| crystal | symmetry | system | method | remark | surface formation energy [J/m²] | experimental value |
|---|---|---|---|---|---|---|
| β-SnTe | - | (001) surface, t_film = 9.4 Å | r²SCAN | - | 0.25 | - |
| Cu2Ni | Immm | (100) surface, t_film = 5.0 Å | EAM (force field) | - | 2.59 | - |
| Fe4Mn3 | R-3m | (0001) surface, t_film = 11.2 Å | MEAM (force field) | - | 2.17 | - |
| stishovite (SiO2) | P42/mnm | (001) surface, 6.7 Å film | PW91 | doubtful: it includes the strain energy of another functional's geometry | 2.69 | SiO2 (amorphous): mean surface energy 0.26 J/m² (296 K, total surface energy (enthalpy), heat of solution) |
| TiSi | Cmmm | (010) surface, t_film = 10.3 Å | PET-OMat-S (machine-learned potential) | - | 1.03 | - |
| LiInO | P4/mmm | (110) surface, t_film = 8.6 Å | PW91 | doubtful: it includes the strain energy of another functional's geometry | 0.38 | - |
| In3PAsSb | P3m1 | (11-20) surface, t_film = 6.5 Å | SevenNet-0 (machine-learned potential) | - | 0.37 | - |
| tetragonal Fe2BaAs2 | I4/mmm | (100) surface, t_film = 5.9 Å | CHGNet 0.3.0 (machine-learned potential) | - | 0.57 | - |